Formula & Space group & Theory & Thermal expansion along c at 300 K by a learned potential [10⁻⁶/K] \\
\hline
HoPd7Ge2 & I4/mmm & a learned potential, quasi-harmonic to first order, on a structure that the potential relaxed and DFT didn't & 11.4 \\
rhombohedral FeMn₂LiO₆ & R3 & PET-OMat, quasi-harmonic to first order, on a structure that the potential relaxed and DFT didn't & 14.4 \\
orthorhombic YGe & Pnma & a learned potential, quasi-harmonic to first order, on a structure that the potential relaxed and DFT didn't & 7.8 \\
Ba3Tb3B5O15 & P63mc & a learned potential, quasi-harmonic to first order, on a structure that the potential relaxed and DFT didn't & 17.3 \\
Y3Au3Sb4 & I-43d & a learned potential, quasi-harmonic to first order, on a structure that the potential relaxed and DFT didn't & 11.3 \\
Zr7Sn & P-6m2 & a learned potential, quasi-harmonic to first order, on a structure that the potential relaxed and DFT didn't & 8.0 \\
orthorhombic ZnMnB₄ & Pbam & a learned potential, quasi-harmonic to first order, on a structure that the potential relaxed and DFT didn't & 10.3 \\
rhombohedral Ni₁₂SrB₆ & R-3m & a learned potential, quasi-harmonic to first order, on a structure that the potential relaxed and DFT didn't & 8.4 \\
rhombohedral Ni₆Co₆CaB₆ & R-3m & a learned potential, quasi-harmonic to first order, on a structure that the potential relaxed and DFT didn't & 5.9 \\
rhombohedral Pb₂CdPd₅Mg₂ & R3m & a learned potential, quasi-harmonic to first order, on a structure that the potential relaxed and DFT didn't & 17.6 \\
skutterudite-type NiP₃ & - & a learned potential, quasi-harmonic to first order, on a structure that the potential relaxed and DFT didn't & 7.1 \\
tetragonal Zr₃Si₂ & P4/mbm & a learned potential, quasi-harmonic to first order, on a structure that the potential relaxed and DFT didn't & 8.5 \\
orthorhombic SnZr₃ & Cmcm & a learned potential, quasi-harmonic to first order, on a structure that the potential relaxed and DFT didn't & 7.2 \\
Sc3P & Pnma & a learned potential, quasi-harmonic to first order, on a structure that the potential relaxed and DFT didn't & 7.5 \\
hexagonal SnZr₂B & P6₃/mmc & a learned potential, quasi-harmonic to first order, on a structure that the potential relaxed and DFT didn't & 7.0 \\
cubic Cd₄BaAs₁₂ & Im-3 & a learned potential, quasi-harmonic to first order, on a structure that the potential relaxed and DFT didn't & 12.6 \\